Sc4BiTe3 (space group #47) was studied in OFR2, where its average DOS within approximately ±0.4 eV of the Fermi level equals 0.746 states/eV per atom. Within BLYP, a neutral N interstitial in HfPd9Bi2 (space group #123) (24-atom cell) is found to have an average DOS within approximately ±0.4 eV of the Fermi level of 0.475 states/eV per atom. Within DFT-LDA, a Ca-for-In substitution (site 2 of 2) in super-Cmcm indium antimonide (16.7% Ca) is found to have an average DOS within approximately ±0.4 eV of the Fermi level of 0.377 states/eV per atom. Within MS0, Ge2MnTe4 (space group #166) is found to have an average DOS within approximately ±0.4 eV of the Fermi level of 0.358 states/eV per atom, a spin polarization near the Fermi level of 54.27 % and a maximum local spin moment of 3.814 μB. Within HISS, Cr3B2 (space group #127) is found to have an average DOS within approximately ±0.4 eV of the Fermi level of 0.421 states/eV per atom. B2 nickel monoaluminide was studied in TM, where its average DOS within approximately ±0.4 eV of the Fermi level equals 0.458 states/eV per atom. Within DFT-LDA, a neutral Si-on-Zn antisite defect in CaAgZnSi2 (space group #119) (25-atom cell) is found to have an average DOS within approximately ±0.4 eV of the Fermi level of 0.227 states/eV per atom. Within DFT (PBEsol), ordered Ba0.75Sr0.25TaIr (space group #107) is found to have an average DOS within approximately ±0.4 eV of the Fermi level of 0.859 states/eV per atom and an enthalpy of mixing ΔH_mix from the P4/nmm end members SrTaIr and BaTaIr of 3.178 meV atom⁻¹. Within r2SCAN meta-GGA, CuIn2 (space group #225) is found to have an average DOS within approximately ±0.4 eV of the Fermi level of 0.315 states/eV per atom. A neutral Hf-on-Zr antisite defect (site 3 of 3) in Hf3Zr3CN5 (space group #25) (24-atom cell) was studied in DFT (PBEsol), where its average DOS within approximately ±0.4 eV of the Fermi level equals 0.270 states/eV per atom. An Ag-for-Ni substitution (site 1 of 4) in FeNi7 (space group #187) (14.3% Ag) was studied in DFT-LDA, where its average DOS within approximately ±0.4 eV of the Fermi level equals 1.406 states/eV per atom, its spin polarization near the Fermi level equals -59.22 %, its net magnetic moment of the simulation cell (spin only) equals 6.091 μB and its maximum local spin moment equals 2.369 μB. A W-for-Mo substitution (8-fold site) in V4Mo3Co (space group #123) (1 in 12) was studied in r2SCAN meta-GGA, where its average DOS within approximately ±0.4 eV of the Fermi level equals 0.796 states/eV per atom, its spin polarization near the Fermi level equals 20.67 %, its net magnetic moment of the simulation cell (spin only) equals 5.752 μB and its maximum local spin moment equals 1.516 μB. Within GAM, the neutral B vacancy in Y2Pd6B (space group #123) (36-atom cell) is found to have an average DOS within approximately ±0.4 eV of the Fermi level of 0.272 states/eV per atom. Within HSEsol, a neutral He interstitial in MgRh4Al3 (space group P4/mmm) (32-atom cell) is found to have an average DOS within approximately ±0.4 eV of the Fermi level of 0.150 states/eV per atom. Within r2SCAN meta-GGA, a neutral Ag-on-Zn antisite defect in LaAg8Zn4 (space group #12) (26-atom cell) is found to have an average DOS within approximately ±0.4 eV of the Fermi level of 0.384 states/eV per atom. ordered Ba0.5Ca0.5GaSi (space group #194) was studied in vdW-DF3-opt2, where its average DOS within approximately ±0.4 eV of the Fermi level equals 0.396 states/eV per atom. Within HSE06 hybrid DFT, an O-for-P substitution (next to 5 Nb and 1 Ta) in Ta2Nb4As3P3 (space group #8) (1 in 9) is found to have an average DOS within approximately ±0.4 eV of the Fermi level of 0.203 states/eV per atom. Within DFT (PBEsol), TiW7 (space group P4/mmm) is found to have an average DOS within approximately ±0.4 eV of the Fermi level of 0.425 states/eV per atom. An In-for-Mo substitution in orthorhombic CaMoO3 (1 in 8) was studied in HISS, where its average DOS within approximately ±0.4 eV of the Fermi level equals 0.156 states/eV per atom. A Ru-for-Co substitution (4-fold site) in YCo2P2 (space group #129) (1 in 16) was studied in HSE06 hybrid DFT (remark: doubtful: the cells may be in different spin or electronic states, so their differences needn't come from the stated change), where its average DOS within approximately ±0.4 eV of the Fermi level equals 0.241 states/eV per atom, its spin polarization near the Fermi level equals 2.96 %, its net magnetic moment of the simulation cell (spin only) equals 9.359 μB and its maximum local spin moment equals 1.925 μB. Li3BaNb4O12 (space group #204) was studied in r2SCAN+rVV10+SOC, where its average DOS within approximately ±0.4 eV of the Fermi level equals 0.141 states/eV per atom. The neutral Au vacancy in AuAg2In (space group #123) (32-atom cell) was studied in r2SCAN+D3(BJ), where its average DOS within approximately ±0.4 eV of the Fermi level equals 0.308 states/eV per atom. Na3Pt10Si5 (space group R32) was studied in HSE06 hybrid DFT, where its average DOS within approximately ±0.4 eV of the Fermi level equals 0.277 states/eV per atom. A neutral Pd-on-Au antisite (site 2 of 2) in PdAu4Ag5 (space group P4/mmm) (40-atom cell) was studied in r2SCAN+SOC, where its average DOS within approximately ±0.4 eV of the Fermi level equals 0.306 states/eV per atom. Within DFT (PBEsol), a Re-for-W substitution in WAl5 (space group #182) (12.5% Re) is found to have an average DOS within approximately ±0.4 eV of the Fermi level of 0.204 states/eV per atom. Within TASK, the (001) surface of AuSn (space group #62) (11.1 Å film) is found to have an average DOS within approximately ±0.4 eV of the Fermi level of 0.410 states/eV per atom. Within HSE06 hybrid DFT, Sn substituting for Pt in fluorite-type PtAl2 (space group Fm-3m) (1 in 16) is found to have an average DOS within approximately ±0.4 eV of the Fermi level of 0.309 states/eV per atom. Within WC, Mo6PtAg (space group #200) is found to have an average DOS within approximately ±0.4 eV of the Fermi level of 0.939 states/eV per atom. A neutral Cu-on-Ir antisite in Mg4IrCu3 (space group P4/mmm) (32-atom cell) was studied in r2SCAN meta-GGA, where its average DOS within approximately ±0.4 eV of the Fermi level equals 0.337 states/eV per atom. Within HSE06 hybrid DFT, a Zn-for-Al substitution in Sc3RhAl3Si2 (space group #189) (1 in 9) is found to have an average DOS within approximately ±0.4 eV of the Fermi level of 0.232 states/eV per atom. Hf3Sc3Ru4Ni2 (space group #139) was studied in WC, where its average DOS within approximately ±0.4 eV of the Fermi level equals 0.474 states/eV per atom. A 2D sheet of Zr2NbSe6 was studied in DFT (PBEsol) (remark: doubtful), where its average DOS within approximately ±0.4 eV of the Fermi level equals 0.433 states/eV per atom.